## 2H-MoS2 [P63/mmc], O on S's site next to Ti on Mo's site, 2H polytype, at the measured lattice, charge 0
r2SCAN results
remark: such values missed their lab check, which had only other elements
S 2p ΔBE (initial state, defective minus perfect crystal, 2-atom average at 4.0 Å from the defect center): -0.12 eV
initial-state Mo 3d core-level binding energy shift relative to the pristine crystal for an atom 4.1 Å from the defect center: -0.12 eV

## zinc blende ZnS, vacancy–aluminum complex (VZn–AlZn), in the q = -1 charge state
r2SCAN results
remark: such values missed their lab check, which had only other elements
initial-state S 2p core-level binding energy shift relative to the pristine crystal for an atom 4.0 Å from the defect center: 0.09 eV
Zn 2p ΔBE (initial state, defective minus perfect crystal, 3-atom average at 4.9 Å from the defect center): -0.63 eV
initial-state Zn 2p core-level binding energy shift relative to the pristine crystal for an atom 5.0 Å from the defect center: -0.64 eV
initial-state Zn 2p core-level binding energy shift relative to the pristine crystal for an atom 5.6 Å from the defect center: -0.66 eV